DFT results

crystal & theory & DOS within ~0.4 eV of EF [states/eV per atom] \\
\hline
A15 Mo₃Re & DFT-PBE & 0.816 \\